the Σ33 (714)[11-2] symmetric tilt grain boundary in bcc Ta by RPBE (remark: the same calculation in r2SCAN missed its lab check; may depend on the cell's size) → grain boundary energy 1.304 J/m²
the Σ51 (551)[1-10] symmetric tilt grain boundary in fcc Ir by r²SCAN (remark: this method missed its lab check) → grain boundary energy 1.482 J/m², excess volume per area 0.29 Å
fcc Rh [111]-tilt asymmetric GB (-1 5 -4)/(-1 2 -1) (19.1°) by RPBE (remark: not checked against measurements) → grain boundary energy 1.46 J/m²
the Σ3 (552)/(112)[1-10] asymmetric tilt grain boundary in CsCl-type RuAl by RPBE (remark: not checked against measurements) → grain boundary energy 1.435 J/m²
asymmetric (1 0 0)/(0 1 0) GB (θ = 90°) in NiSi with the MnP structure by RPBE (remark: not checked against measurements) → grain boundary energy 0.95 J/m²
Σ87 (11 -7 2)[11-2] symmetric tilt grain boundary in bcc Mo by RPBE (remark: the same calculation in r2SCAN missed its lab check) → grain boundary energy 1.981 J/m²
(11-26) twin grain boundary in WC-structure MoP by PBEsol (remark: not checked against measurements) → grain boundary energy 1.993 J/m²
Σ41 (540)[001] symmetric tilt grain boundary in CsCl-type RhAl by PBEsol (remark: not checked against measurements; a lower structure may exist) → grain boundary energy 1.302 J/m²
Σ75 (7-51)[11-2] symmetric tilt grain boundary in fcc Cu by r²SCAN (remark: this method missed its lab check) → grain boundary energy 0.715 J/m², excess volume per area 0.24 Å
Σ19 [1-10](116) symmetric tilt boundary in face-centred cubic Al by RPBE (remark: the same calculation in r2SCAN missed its lab check; a lower structure may exist) → grain boundary energy 0.454 J/m²
(118)[1-10] symmetric tilt boundary of C11b-MoSi2 by PBEsol (remark: not checked against measurements) → grain boundary energy 2.172 J/m²
the Σ21 (4-21)[11-2] symmetric tilt grain boundary in rock-salt TiC by r²SCAN (remark: not checked against measurements) → grain boundary energy 2.598 J/m², excess volume per area 0.32 Å
Σ11 (77-1)/(-5-57)[1-10] asymmetric tilt grain boundary in diamond-cubic Si by r²SCAN (remark: not checked against measurements; a lower structure may exist; may depend on the cell's size) → grain boundary energy 0.596 J/m², excess volume per area 0.08 Å
Σ7 (21-30)[0001] symmetric tilt grain boundary in hcp Ru by r²SCAN (remark: this method missed its lab check) → grain boundary energy 1.841 J/m², excess volume per area 0.29 Å
the (411) twin boundary in C11b WSi2 by PBEsol (remark: not checked against measurements) → grain boundary energy 2.018 J/m²
Σ9 (114)[1-10] symmetric tilt grain boundary in fluorite NiSi2 by r²SCAN (remark: not checked against measurements; a lower structure may exist) → grain boundary energy 0.861 J/m², excess volume per area 0.18 Å
Σ9 (771)/(-5-57)[1-10] asymmetric tilt grain boundary in rock-salt TiN by PBEsol (remark: not checked against measurements; a lower structure may exist) → grain boundary energy 2.800 J/m²
Σ65 (970)[001] symmetric tilt grain boundary in bcc W by PBEsol (remark: the same calculation in r2SCAN missed its lab check) → grain boundary energy 1.942 J/m²
61° (2 4 -3)/(-1 -5 3) asymmetric grain boundary in C54-TiSi2, with a the shortest axis and c the longest by RPBE (remark: not checked against measurements) → grain boundary energy 1.31 J/m²
Σ3 (110) twist grain boundary in rock-salt MgO by HSE06 (remark: not checked against measurements) → grain boundary energy 2.432 J/m²
asymmetric 46.4° grain boundary (12 -11 5)/(16 -3 -5) (Σ29) in fluorite CoSi2 by RPBE (remark: not checked against measurements; a lower structure may exist) → grain boundary energy 1.12 J/m²
(-221) twin grain boundary in monoclinic HfO2 by HSE06 (remark: not checked against measurements; may depend on the cell's size) → grain boundary energy 1.216 J/m²
asymmetric 33.6° grain boundary (-2 -13 5)/(-3 -3 2) (Σ33) in bcc Nb by RPBE (remark: not checked against measurements) → grain boundary energy 1.16 J/m²
(21-34) twin in hexagonal close-packed titanium by RPBE (remark: the same calculation in r2SCAN missed its lab check; the boundary is a wide layer) → grain boundary energy 0.739 J/m²